reaction Mo(PhEt)2* → Mo(PhEt)* + PhEt* on Mo(110) precovered with 4.6 H per nm², 1.75 nm² cell, PhEt: ethylbenzene | rev-vdW-DF2 (remark: this method missed its lab check on clean surfaces' barriers; the path may rise further; any barrier to entering the layer is left out; only an estimate, as no saddle converged) | transition-state energy referenced to the vapor-phase reactant: -0.84 eV
reaction Ru(PhEt)(chd)* → Ru(cyclo[CH2CHCHCHCHCH])(PhEt)* + H* on Ru(0001) precovered with 1.3 PhEt per nm², 1.59 nm² cell, PhEt: ethylbenzene, chd: 1,3-cyclohexadiene | optB88-vdW//rev-vdW-DF2 (remark: the same calculation in rev-vdW-DF2 missed its lab check on clean surfaces' barriers; any barrier to entering the layer is left out) | transition-state energy referenced to the vapor-phase reactant: -0.71 eV